Simulation summary

When Pb1 Pd2 Rb2 Sn1 (space group Pm, #6) is calculated with r²SCAN, the r2SCAN square-wire resistivity ρ (w = 8 nm, T = 300 K) is 68.0 uOhm cm.

When B2 NiGa (space group Pm-3m) is calculated with r²SCAN, the r2SCAN square-wire resistivity ρ (w = 8 nm, T = 300 K) is 21.6 uOhm cm.

We ran r²SCAN on Ag2 La1 Y1 (space group Fm3̄m, #225) and found that its r2SCAN square-wire resistivity ρ (w = 8 nm, T = 300 K) is 38.6 uOhm cm.

When Ag2 Mg1 Zn1 (space group P4/mmm, #123) is calculated with r²SCAN, the r2SCAN square-wire resistivity ρ (w = 8 nm, T = 300 K) is 13.4 uOhm cm.

We ran r²SCAN on Li1 Ni2 Si1 (space group Fm3̄m, #225) and found that its r2SCAN square-wire resistivity ρ (w = 8 nm, T = 300 K) is 15.2 uOhm cm.

When RaCaRh2H6 (space group Fm-3m) is calculated with r²SCAN, the r2SCAN square-wire resistivity ρ (w = 8 nm, T = 300 K) is 25.7 uOhm cm.

When Ag3 Mg1 (space group P6₃/mmc, #194) is calculated with r²SCAN, the r2SCAN square-wire resistivity ρ (w = 8 nm, T = 300 K) is 14.0 uOhm cm.

When Li1 Mg1 Rh1 Zn1 (space group F4̄3m, #216) is calculated with r²SCAN, the r2SCAN square-wire resistivity ρ (w = 8 nm, T = 300 K) is 22.0 uOhm cm.